Within r2SCAN+U+rVV10, MnHBr4 [P-1] is found to have a formation enthalpy of -0.66 eV per atom. Within r2SCAN+rVV10, C$_{12}$H$_{15}$ClO$_{3}$ [P2$_{1}$] is found to have a formation enthalpy of -0.28 eV per atom. LiNiScF$_{6}$ [P4$_{2}$nm] was studied in r2SCAN+U, where its formation enthalpy equals -3.37 eV per atom. Ca$_{3}$Rh$_{2}$P$_{2}$ [Pbcm] was studied in r²SCAN, where its formation enthalpy equals -1.10 eV per atom. Within r²SCAN, Ta$_{10}$Al$_{6}$B [P$\bar{3}$1m] is found to have a formation enthalpy of -0.35 eV per atom. Pd$_{5}$Ag$_{2}$Bi [I4/mmm] was studied in r²SCAN, where its formation enthalpy equals -0.17 eV per atom. Within r²SCAN, CrAlSi [Fdd2] is found to have a formation enthalpy of -0.18 eV per atom. SrHoCuS$_{3}$ [Cmcm] was studied in r²SCAN, where its formation enthalpy equals -1.96 eV per atom. Within r²SCAN, CaRhZn$_{2}$ [Cmcm] is found to have a formation enthalpy of -0.44 eV per atom. Within r2SCAN+rVV10, Ba8Bi3PI4 [R-3m] is found to have a formation enthalpy of -1.60 eV per atom. Within r²SCAN, one-dimensional long-period superstructure PdCu$_{3}$ [P4/mmm] is found to have a formation enthalpy of -0.10 eV per atom. CoSnAs [Pmn21] was studied in r²SCAN, where its formation enthalpy equals -0.05 eV per atom. Within r²SCAN, Np$_{2}$Se$_{5}$ [P4$_{2}$/nmc] is found to have a formation enthalpy of -1.44 eV per atom. ordered Pd$_{2}$Sb$_{0.5}$As$_{0.5}$ [Cmc2$_{1}$] was studied in r²SCAN, where its formation enthalpy equals -0.39 eV per atom. ZrBeHg [Cmcm] was studied in r²SCAN, where its formation enthalpy equals -0.24 eV per atom. Fe$_{3}$Ni$_{3}$Ir$_{2}$ [Immm] was studied in r²SCAN, where its formation enthalpy equals -0.06 eV per atom.